Relaxed structures from a DFT study of an O vacancy near the interface of amorphous Al2O3 on monolayer WSe2

They can include metastable forms and reference structures, such as a clean host or a free molecule. Learned potentials proposed many of the starting structures, and made any amorphous part.

A periodic cell (Al64H8O100Se32W16), relaxed in r2SCAN+rVV10:
220
Lattice="13.1978 0 0 0 11.4296 0 0 0 19.3007" pbc="T T T"
Se 3.347 0.445 1.548
Se 6.65 0.449 1.537
Se 9.966 0.457 1.547
Se 3.344 6.142 1.538
Se 6.653 6.142 1.538
Se 4.996 9.013 1.526
Se 8.306 9.012 1.521
Se 11.596 9.008 1.548
Se 0.056 0.434 1.575
Se 1.701 3.301 1.592
Se 5.001 3.296 1.554
Se 8.308 3.297 1.564
Se 11.602 3.312 1.639
Se 0.035 6.141 1.569
Se 9.943 6.146 1.582
Se 1.693 9.004 1.55
W 3.358 2.344 3.231
W 6.654 2.346 3.221
W 9.944 2.344 3.244
W 1.702 5.21 3.232
W 4.999 5.205 3.213
W 8.292 5.198 3.232
W 0.042 8.046 3.22
W 3.36 8.045 3.2
W 6.649 8.061 3.188
W 9.941 8.056 3.211
W 1.709 10.913 3.22
W 5.003 10.914 3.203
W 8.304 10.921 3.193
W 11.601 10.911 3.224
W 0.061 2.337 3.262
W 11.598 5.21 3.263
Se 8.289 9.023 4.841
Se 0.063 0.417 4.891
Se 3.364 0.436 4.887
Se 6.655 0.431 4.87
Se 9.944 0.432 4.883
Se 1.716 3.308 4.909
Se 5.01 3.303 4.891
Se 8.292 3.296 4.907
Se 11.594 3.29 4.931
Se 0.056 6.156 4.913
Se 3.359 6.155 4.887
Se 6.642 6.171 4.877
Se 9.936 6.156 4.892
Se 1.71 8.994 4.862
Se 5.006 9.008 4.863
Se 11.582 9.001 4.88
H 1.533 8.151 7.081
H 1.849 11.317 7.225
O 9.184 7.609 7.462
H 8.248 7.935 7.535
H 9.228 6.622 7.672
O 12.33 0.81 7.793
O 6.998 9.241 7.76
O 1.51 2.197 7.937
O 1.429 7.686 7.937
O 9.758 10.23 7.853
O 1.587 10.657 7.882
O 4.31 7.449 8.054
O 12.266 9.241 8.121
O 9.527 5.056 8.212
O 6.886 5.976 8.152
O 11.617 6.829 8.207
Al 10.541 8.589 8.246
O 7.142 3.253 8.313
Al 10.701 0.277 8.387
O 6.893 0.443 8.382
O 9.518 1.478 8.36
O 4.43 1.841 8.412
Al 5.448 8.854 8.416
Al 8.042 10.455 8.415
Al 13.065 2.375 8.491
O 12.211 3.873 8.476
O 4.422 4.669 8.5
O 4.368 10.255 8.644
Al 5.431 3.268 8.713
Al 12.999 7.743 8.696
Al 13.062 10.769 8.683
Al 7.95 4.818 8.774
Al 11.152 5.185 8.77
Al 7.96 1.805 8.887
Al 5.414 6.272 8.911
Al 5.218 0.341 9.02
Al 2.831 7.337 8.976
Al 2.725 1.961 9.085
Al 2.566 10.257 9.41
O 2.342 5.873 9.799
O 5.953 7.937 9.827
O 11.636 11.197 9.84
O 10.174 8.403 9.952
O 0.837 10.018 10.01
O 2.828 0.457 10.065
Al 3.629 4.635 10.129
O 2.96 8.595 10.227
O 8.421 10.51 10.165
O 0.087 1.922 10.273
O 2.62 3.184 10.415
O 0.02 7.372 10.423
O 5.486 3.315 10.521
O 7.851 1.762 10.624
O 7.883 4.83 10.61
O 10.839 5.593 10.619
O 4.971 5.796 10.628
O 5.271 0.584 10.752
Al 1.106 6.096 11.097
Al 8.884 9.042 11.12
Al 12.086 0.886 11.185
O 0.278 4.555 11.337
Al 11.067 7.407 11.259
Al 8.72 0.363 11.449
Al 1.091 2.862 11.525
Al 9.415 4.822 11.499
Al 5.938 7.803 11.524
Al 0.091 9.514 11.508
Al 6.27 1.838 11.571
Al 6.154 4.719 11.554
Al 3.669 0.576 11.684
O 10.368 1.065 11.745
O 9.347 7.456 11.931
Al 3.014 8.387 12.043
O 7.173 8.939 12.024
O 11.69 8.969 11.979
O 10.56 3.639 12.175
Al 11.94 4.782 12.204
O 12.875 11.068 12.277
O 2.267 6.48 12.385
O 3.688 10.333 12.393
O 2.032 1.15 12.549
O 6.632 6.397 12.535
O 9.264 10.165 12.526
O 7.25 0.467 12.611
O 1.391 8.939 12.584
O 12.704 2.023 12.713
O 6.773 3.35 12.673
O 11.872 6.532 12.68
O 4.589 7.835 12.659
O 4.512 1.916 12.786
O 4.683 4.824 13.033
O 2.003 3.61 13.055
Al 8.244 6.945 13.129
O 8.867 5.277 13.204
Al 10.94 10.08 13.224
Al 10.731 2.047 13.273
Al 0.487 0.674 13.532
Al 7.534 9.801 13.585
Al 2.814 5.252 13.665
O 8.898 2.324 13.809
Al 5.227 6.494 13.79
Al 2.948 2.046 13.887
Al 5.385 3.276 13.934
O 12.383 4.379 13.863
Al 8.117 3.885 13.96
O 10.983 0.177 14.132
Al 4.092 10.403 14.093
Al 7.71 1.096 14.186
Al 11.95 7.191 14.309
Al 1.313 9.11 14.321
Al 0.673 3.674 14.368
O 8.061 8.162 14.366
O 11.083 8.778 14.502
O 5.747 10.046 14.59
O 0.654 10.69 14.749
O 3.503 0.513 14.842
O 3.755 6.295 14.793
O 8.116 10.954 14.828
O 1.152 1.998 14.867
O 6.692 4.42 14.876
O 3.023 9.16 14.856
O 6.326 1.899 14.95
O 11.139 2.437 15.028
O 3.856 3.258 14.959
O 1.582 5.068 14.999
O 0.351 7.778 14.979
Al 11.387 4.174 15.358
O 6.034 7.025 15.44
O 11.245 6.051 15.473
Al 10.825 0.777 15.807
O 9.529 4.287 15.887
Al 7.738 7.741 16.107
O 12.992 3.745 16.248
Al 10.73 9.058 16.242
Al 4.563 6.529 16.32
O 9.1 1.312 16.401
Al 5.941 10.248 16.372
Al 3.405 0.603 16.618
O 12.448 0.682 16.591
Al 6.776 4.811 16.584
O 9.569 7.812 16.603
O 10.104 10.604 16.645
Al 0.384 10.721 16.585
Al 8.406 11.011 16.582
Al 6.254 1.859 16.724
Al 0.522 2.012 16.688
Al 3.799 3.564 16.711
Al 1.075 4.953 16.689
Al 9.818 6.037 16.679
Al 3.201 9.053 16.669
Al 0.363 7.944 16.804
O 7.338 9.312 16.835
O 7.934 6.08 16.907
Al 9.114 2.934 17.005
O 4.997 4.897 16.991
O 12.335 9.207 16.963
O 1.526 9.303 17.028
O 4.252 10.47 16.952
O 6.76 0.244 17.093
O 1.713 0.623 17.087
O 4.504 1.958 17.166
O 7.305 3.215 17.27
O 2.183 3.709 17.297
O 3.901 7.681 17.351
O 0.575 6.394 17.474
O 10.744 5.543 18.092
H 11.649 5.878 18.138
O 10.391 2.958 18.185
O 13.056 2.326 18.423
H 12.069 2.501 18.399
H 10.611 3.908 18.363
H 0.291 2.974 19.001

A periodic cell (Al128H16O199Se64W32, charge +2), relaxed in HSE06+D3(BJ):
439
Lattice="13.1978 11.4296 0 -13.1978 11.4296 0 0 0 19.3007" pbc="T T T"
Se -6.268 6.241 1.638
Se 0.29 6.241 1.643
Se 3.601 6.235 1.6
Se 6.911 6.24 1.604
Se -7.926 9.11 1.617
Se -4.628 9.114 1.632
Se -1.343 9.113 1.625
Se 1.956 9.107 1.608
Se 5.26 9.121 1.593
Se 8.565 9.131 1.605
Se -9.586 11.964 1.638
Se -6.279 11.969 1.639
Se -2.984 11.979 1.645
Se 0.321 11.961 1.635
Se 3.621 11.974 1.616
Se 6.926 11.987 1.639
Se -7.94 14.81 1.633
Se -4.642 14.823 1.643
Se 1.963 14.819 1.624
Se 5.282 14.819 1.644
Se -2.998 17.69 1.646
Se 0.298 17.667 1.622
Se 3.622 17.663 1.605
Se -1.34 20.543 1.616
Se 1.966 20.538 1.619
Se 0.33 0.535 1.663
Se -1.349 3.428 1.728
Se 1.951 3.389 1.656
Se -2.991 6.261 1.691
Se 10.227 12 1.684
Se -1.354 14.847 1.683
Se 8.572 14.836 1.688
W 3.618 8.144 3.244
W 6.904 8.158 3.243
W 0.318 2.443 3.333
W -4.64 5.309 3.334
W -1.334 5.325 3.347
W 1.962 5.305 3.285
W 5.253 5.3 3.265
W -6.285 8.156 3.278
W -2.982 8.176 3.301
W 0.309 8.155 3.274
W -11.223 11.004 3.297
W -7.934 11.01 3.285
W -4.633 11.015 3.294
W -1.324 11.014 3.285
W 1.977 11.014 3.267
W 5.266 11.016 3.272
W 8.553 11.013 3.294
W 11.892 10.997 3.294
W -9.588 13.867 3.298
W -6.286 13.874 3.296
W -2.997 13.881 3.306
W 0.321 13.876 3.292
W 3.612 13.872 3.282
W 6.92 13.874 3.32
W -4.647 16.732 3.286
W -1.349 16.745 3.304
W 1.966 16.724 3.267
W 5.264 16.73 3.285
W -2.997 19.593 3.273
W 0.309 19.572 3.261
W 3.621 19.565 3.256
W 10.213 13.903 3.353
Se 3.619 6.258 4.92
Se 6.893 6.267 4.91
Se -7.948 9.096 4.921
Se -4.643 9.106 4.931
Se -1.32 9.118 4.94
Se 1.983 9.097 4.895
Se 5.256 9.098 4.901
Se 8.534 9.099 4.891
Se 10.247 11.946 4.942
Se -9.572 11.962 4.949
Se -6.286 11.966 4.939
Se -2.969 11.97 4.939
Se 0.338 11.966 4.915
Se 3.619 11.966 4.929
Se -7.938 14.837 4.939
Se 1.97 14.833 4.937
Se 5.25 14.828 4.948
Se -3.007 17.691 4.941
Se 0.319 17.674 4.926
Se 3.607 17.672 4.924
Se -1.333 20.511 4.917
Se 1.974 20.493 4.904
Se 0.334 0.52 4.953
Se -1.32 3.416 4.998
Se 1.978 3.412 4.961
Se -6.306 6.268 4.95
Se -2.99 6.293 4.971
Se 0.338 6.272 4.959
Se 6.899 11.955 4.95
Se -4.647 14.837 4.956
Se -1.335 14.83 4.953
Se 8.547 14.84 4.996
H 1.595 8.184 7.073
H -11.228 10.881 7.113
H 1.407 19.165 7.05
H 1.786 11.373 7.18
H 8.052 8.452 7.542
Al 10.501 11.558 7.46
H -3.629 6.397 7.593
O 8.752 7.71 7.575
H -5.785 8.445 7.695
O 6.975 9.568 7.733
O 9.75 10.019 7.702
O -6.236 9.3 7.792
O -3.425 10.222 7.784
O -11.58 10.356 7.837
O 1.542 10.7 7.824
O -0.903 12.279 7.76
H -5.021 18.352 7.827
O 1.475 7.768 7.94
O 1.467 13.659 7.931
O 1.313 1.873 7.97
O -3.66 5.513 7.956
Al -2.578 11.823 8.048
O 1.288 18.849 7.958
O 4.353 7.57 8.064
O 12.113 11.855 8.122
O 9.161 12.397 8.059
O 4.241 18.897 8.116
O -1.032 20.432 8.146
O -6.262 6.095 8.2
O -4.106 12.543 8.158
O 7.087 14.812 8.186
O -6.203 17.41 8.178
O -1.872 18.1 8.197
Al -2.861 19.81 8.247
O -1.305 3.435 8.278
O -1.107 6.244 8.278
O -0.927 9.138 8.323
Al -5.106 10.697 8.345
O -6.272 14.67 8.311
Al 5.474 9.019 8.416
Al 8.057 10.819 8.384
O -6.529 11.84 8.365
O -8.943 13.311 8.403
O 4.348 13.367 8.37
Al -0.082 21.856 8.439
Al -0.29 2.128 8.543
O 4.415 4.82 8.474
Al -7.882 8.88 8.51
O 6.807 12.145 8.54
Al -0.142 13.83 8.509
O -0.973 15.318 8.508
O -3.735 15.797 8.531
O 4.414 16.162 8.521
O 4.339 10.373 8.623
Al -0.125 10.773 8.628
Al 5.419 14.739 8.632
Al -5.167 4.865 8.734
Al -2.106 4.897 8.712
Al -0.179 7.564 8.669
O -8.937 10.259 8.673
Al -7.962 14.748 8.697
Al -0.382 18.875 8.665
Al 5.471 6.373 8.863
Al -5.482 13.232 8.863
Al 8.15 13.553 8.9
Al -5.338 16.119 8.871
Al -2.202 16.449 8.865
Al 5.416 17.709 8.91
Al 2.862 7.419 8.992
Al -8.165 11.811 9.03
Al 5.16 11.9 9.026
Al 2.739 18.681 9.006
Al -2.497 9.46 9.089
Al -10.625 13.356 9.099
Al 2.692 13.463 9.069
O -3.851 3.528 9.26
Al 2.534 10.356 9.361
Al -10.716 10.208 9.478
O -1.813 11.092 9.642
O 6.072 8.018 9.74
O 2.391 5.951 9.821
O -7.264 7.993 9.848
O -3.384 8.221 9.847
O 2.348 17.24 9.894
O 0.801 10.203 10.031
O 2.794 11.964 10.033
O -3.097 19.805 9.975
O 0.646 21.517 10
O -4.817 10.483 10.089
O 8.429 10.528 10.124
O -10.442 11.849 10.08
Al 3.662 4.702 10.16
O 2.98 8.748 10.182
O -0.024 13.235 10.236
Al 3.68 16.022 10.2
O 2.793 19.986 10.232
O -0.033 1.942 10.318
O 2.476 3.265 10.285
O 0.236 7.531 10.42
O 2.564 14.613 10.441
O -0.107 18.614 10.374
O 5.429 14.795 10.468
O -7.981 14.887 10.502
O -5.42 4.896 10.643
O -2.494 5.421 10.565
O 5.038 5.957 10.607
O -5.466 13.174 10.58
O 4.988 17.288 10.64
O -8.016 12.047 10.736
O 7.946 13.27 10.661
O -5.455 16.241 10.668
O -2.482 16.987 10.678
O 5.181 12.125 10.764
Al -3.816 4.138 10.914
Al 1.1 6.109 11.094
Al -4.604 8.989 11.138
Al 8.745 9.019 11.083
Al -1.223 12.215 11.148
Al 1.026 17.42 11.109
Al -2.5 7.254 11.222
O 0.127 4.61 11.276
Al 0.048 9.261 11.338
O 0.167 15.893 11.338
Al -2.217 18.832 11.293
Al 1.039 3.042 11.443
Al 5.856 7.687 11.425
Al -4.584 11.745 11.422
Al 8.666 11.747 11.417
Al -1.041 1.176 11.517
Al -7.367 7.705 11.544
Al 6.3 13.304 11.466
Al 1.001 14.206 11.537
Al -3.904 16.146 11.513
Al 6.168 16.181 11.51
O -1.684 8.879 11.612
O -2.932 12.449 11.629
Al -7.014 13.236 11.636
Al -7.131 16.154 11.608
Al 0.024 21.05 11.57
Al -9.554 11.922 11.719
Al 3.586 12.127 11.665
O 10.405 12.405 11.69
O -4.095 7.455 11.94
Al 3.08 8.741 11.973
O 7.063 8.892 11.99
O -6.241 8.984 12.02
O -3.917 18.927 11.972
O -1.574 20.475 11.968
Al 2.901 19.717 12.07
O -2.728 3.457 12.15
Al -1.462 4.783 12.163
O -0.552 10.867 12.227
O -2.727 15.001 12.166
Al -1.373 16.184 12.188
O 12.888 11.195 12.272
O 2.151 6.26 12.432
O -4.021 10.14 12.425
O -9.512 10.228 12.368
O 3.642 10.444 12.388
O 2.12 17.897 12.428
O 1.385 8.919 12.502
O 9.125 10.157 12.501
O 7.15 11.907 12.511
O 1.857 12.566 12.496
O -6.647 6.336 12.597
O 6.546 6.391 12.57
O -1.532 6.525 12.589
O 4.493 7.862 12.564
O -6.036 11.902 12.564
O -11.068 12.378 12.646
O -0.644 13.31 12.644
O -6.513 14.739 12.624
O 6.631 14.759 12.63
O 1.302 20.381 12.584
O -8.724 7.733 12.664
O -1.395 17.95 12.686
O -0.23 2.164 12.789
O -8.686 13.292 12.78
O 4.288 13.387 12.813
O 1.999 3.495 12.962
O 4.638 4.817 12.997
Al -2.288 10.043 13.023
O 4.513 16.225 13.007
O 1.861 15.006 13.069
Al -5.041 18.351 13.119
Al -4.997 6.769 13.203
Al -2.555 13.392 13.221
O -4.392 16.69 13.203
Al 10.743 10.011 13.258
Al 10.384 13.395 13.344
O -4.344 5.222 13.509
Al 0.329 11.986 13.458
Al 0.627 0.639 13.586
Al -5.84 9.687 13.63
Al 7.41 9.736 13.566
Al 2.727 5.137 13.656
Al 5.079 6.52 13.74
Al 2.707 16.641 13.694
O -0.934 4.408 13.815
O -4.371 13.71 13.773
O 8.677 13.707 13.825
O -0.926 15.738 13.837
Al 5.127 17.842 13.812
Al -10.225 13.422 13.873
Al 2.761 13.462 13.895
Al -7.809 14.698 13.922
Al 5.184 14.677 13.889
Al 7.913 15.295 13.883
O -2.332 11.561 14.02
Al -9.185 10.325 14.085
Al 4.001 10.461 14.109
O 10.797 11.583 14.088
Al -5.568 12.493 14.142
Al 7.466 12.475 14.122
Al -4.977 15.323 14.147
Al 0.526 3.503 14.169
Al -1.329 7.099 14.235
Al 1.255 9.03 14.239
O -5.264 8.095 14.335
O -2.144 8.733 14.317
Al -1.357 18.557 14.323
Al 1.217 20.477 14.336
O 7.963 8.145 14.352
Al 0.566 15.08 14.387
O -2.235 20.145 14.495
O -7.548 9.945 14.604
O 5.653 10.063 14.556
O 0.566 10.608 14.659
O 0.578 22.065 14.744
O 3.638 6.237 14.771
O -10.274 9.103 14.85
O 2.961 9.155 14.782
O -5.206 10.905 14.766
O 7.989 10.956 14.776
O 3.354 11.951 14.835
O 0.991 13.372 14.825
O 3.659 17.664 14.825
O 1.169 1.938 14.877
O -2.16 2.397 14.932
O 1.471 4.86 14.911
O 0.29 7.69 14.856
O -9.698 11.877 14.858
O -6.93 13.286 14.936
O 6.127 13.276 14.91
O -9.364 14.665 14.912
O -6.538 15.784 14.87
O 6.506 15.77 14.853
O -2.146 13.789 15.002
O 3.684 14.685 14.968
O 1.446 16.486 15.001
O 0.225 19.167 14.98
Al -1.896 4.142 15.331
Al -1.905 15.52 15.326
O 5.919 7 15.39
O -2.101 17.388 15.447
O -1.976 6.033 15.49
O -7.255 6.948 15.458
Al -2.495 12.103 15.713
Al 10.76 12.182 15.795
O -3.843 15.606 15.771
O -3.604 4.226 16.065
Al -5.531 7.667 16.076
Al 7.608 7.714 16.076
Al -2.545 8.979 16.066
O -0.349 3.641 16.225
O -0.297 15.111 16.231
Al -2.575 20.439 16.239
Al 4.467 6.485 16.28
Al 5.853 10.245 16.344
Al 4.478 17.904 16.343
Al -7.351 10.171 16.379
O -4.191 12.654 16.368
O -3.702 7.753 16.488
O -3.19 10.51 16.502
Al 0.273 10.609 16.488
Al -4.89 10.92 16.514
Al 8.325 11.028 16.527
O -0.882 11.981 16.506
O 12.392 12.101 16.545
O 9.089 12.722 16.462
Al 6.69 16.206 16.545
Al 0.951 4.828 16.575
Al 3.121 9.021 16.598
O 10.007 10.563 16.572
Al -9.86 11.963 16.618
Al 3.278 12.023 16.605
Al 0.33 13.317 16.607
Al -6.532 16.171 16.572
Al -3.521 17.432 16.639
O -3.743 19.198 16.584
Al 0.309 22.126 16.575
Al 0.517 2.006 16.688
Al 3.696 3.494 16.66
Al -3.422 5.985 16.688
Al 0.284 7.835 16.679
Al -10.097 8.994 16.666
Al -7.029 13.218 16.694
Al 6.136 13.282 16.688
Al 3.699 14.991 16.72
Al 0.97 16.355 16.699
O -0.949 9.101 16.821
O -5.932 9.25 16.802
O 7.235 9.295 16.795
O -5.379 17.46 16.849
Al 0.243 19.339 16.805
O -5.327 6.018 16.871
O 1.431 9.216 16.921
O 4.149 10.46 16.891
O 4.886 4.845 16.96
O -9.034 10.395 16.966
O 6.678 11.673 17.047
O 1.575 11.994 17.034
Al -4.191 14.267 16.978
O 4.928 16.284 17.011
O -0.972 20.607 16.955
O 1.421 20.675 17.009
O -6.527 11.603 17.068
O -11.553 11.977 17.085
O -8.777 13.336 17.143
Al 9.063 14.332 17.111
O 2.046 3.545 17.204
O 4.388 13.366 17.155
O 7.226 14.602 17.23
O 3.852 7.676 17.293
O -5.984 14.577 17.265
O 0.57 6.304 17.359
O 2.129 15.227 17.358
O 3.796 19.058 17.355
O 0.39 17.78 17.459
O -2.902 14.343 18.133
O -2.65 16.898 18.059
H -1.743 17.217 18.105
O -2.564 5.606 18.178
H -1.652 5.902 18.209
H -2.729 15.296 18.327
O -0.191 2.269 18.442
H -1.169 2.452 18.432
O -2.922 2.929 18.367
O -0.282 13.642 18.37
H -1.259 13.859 18.361
H -2.7 3.88 18.485
H 0.179 14.29 18.913
H 0.237 2.918 19.011
